DFT results

formula	space group	theory	magnetic moment per atom [μ_B/atom]
FeMnPt6	Fm-3m	PBEsol	1.1